RbTb$_{2}$AsTe$_{2}$ (No. 164)
functional: r2SCAN+rVV10
E$_{form}$: -1.68 eV/atom

KAuIn$_{2}$SeS$_{3}$ (No. 156)
functional: r2SCAN+rVV10
E$_{form}$: -0.79 eV/atom

La4NiAl (F-43m)
functional: DFT (r2SCAN)
E$_{form}$: -0.26 eV/atom

Pd$_{3}$PtGa$_{2}$Al$_{3}$ (No. 160)
functional: DFT (r2SCAN)
E$_{form}$: -0.77 eV/atom

RbScTe2 (R-3m)
functional: r2SCAN+rVV10
E$_{form}$: -1.47 eV/atom

NbNi$_{6}$Si (No. 221)
functional: DFT (PBEsol)
E$_{form}$: -0.38 eV/atom

HfZrO4 (P21)
functional: DFT (r2SCAN)
E$_{form}$: -3.80 eV/atom

LaSi (No. 141)
functional: revTPSS
E$_{form}$: -0.78 eV/atom
expt.: LaSi (Pnma): formation enthalpy -130 kJ/mol, or -0.65 eV/atom (298 K)

Cd$_{31}$Te$_{32}$ (No. 215), spin polarisation off
functional: DFT (r2SCAN)
E$_{form}$: -0.53 eV/atom

Ba$_{2}$Bi$_{2}$O$_{5}$ (No. 55)
functional: r2SCAN+U
E$_{form}$: -2.15 eV/atom

ordered Cs$_{0.5}$Li$_{0.5}$Al$_{2}$SbTe$_{2}$ (No. 5)
functional: optB86b-vdW
E$_{form}$: -0.54 eV/atom

SiO$_{2}$ (No. 148)
functional: DFT (r2SCAN)
E$_{form}$: -3.01 eV/atom
expt.: SiO2 (phase not stated): formation enthalpy -910.9 kJ/mol (298.15 K, solid)

NdMg2Ni (Cmcm)
functional: DFT (r2SCAN)
E$_{form}$: -0.20 eV/atom

Na14LiCuSi16O16N16 (P1)
functional: DFT (r2SCAN)
E$_{form}$: -1.87 eV/atom

K$_{12}$Ti$_{12}$PoS$_{29}$ (No. 1)
functional: r2SCANh
E$_{form}$: -1.55 eV/atom

Ni$_{2}$PtP (No. 63)
functional: DFT (LDA)
E$_{form}$: -0.52 eV/atom

infinite-layer SrFeO$_{2}$ (No. 123)
functional: r2SCAN+U
E$_{form}$: -2.31 eV/atom

MgPdAu2 (P4/mmm)
functional: DFT (r2SCAN)
E$_{form}$: -0.54 eV/atom

Cs$_{3}$SbO$_{4}$ (No. 59)
functional: DFT (r2SCAN)
E$_{form}$: -1.70 eV/atom

Na$_{3}$MoO$_{4}$(OH) (No. 62)
functional: hybrid DFT (HSE06)
E$_{form}$: -1.84 eV/atom

chalcopyrite BeCN$_{2}$
functional: DFT (r2SCAN)
E$_{form}$: -0.46 eV/atom

ordered Rb$_{0.5}$Na$_{0.5}$YO$_{2}$ (No. 186)
functional: DFT (r2SCAN)
E$_{form}$: -2.97 eV/atom

NaTaMoO$_{6}$ (No. 15)
functional: hybrid DFT (HSE06)
E$_{form}$: -2.38 eV/atom

TiPtSi (F-43m)
functional: r2SCAN+rVV10
E$_{form}$: -1.04 eV/atom

Cs$_{2}$C$_{2}$O$_{4}$ (No. 55)
functional: r2SCAN+rVV10
E$_{form}$: -1.71 eV/atom

LiZnGaS$_{3}$ (No. 8)
functional: r2SCAN+rVV10
E$_{form}$: -1.09 eV/atom

HoErB$_{8}$ (No. 65)
functional: r2SCAN+rVV10
E$_{form}$: -0.68 eV/atom

HgGaO2 (P2/m)
functional: r2SCANh
E$_{form}$: -1.34 eV/atom

CaTh$_{3}$C$_{2}$ (No. 139)
functional: DFT (r2SCAN)
E$_{form}$: -0.12 eV/atom

Pb2ThO4 (R-3m)
functional: r2SCAN+U
E$_{form}$: -2.52 eV/atom

Cs$_{3}$HfMo$_{2}$(SO$_{4}$)$_{6}$ (No. 143)
functional: r2SCAN+U
E$_{form}$: -1.96 eV/atom

MgFe5V6O24 (P1)
functional: r2SCAN+U
E$_{form}$: -2.11 eV/atom